Computed values

Compound	Functional	Remark	Reaction energy with each species adsorbed separately [eV]
*BHF → *BH + *F over Rh(211)	optB88-vdW//rev-vdW-DF2	not checked against measurements	-0.18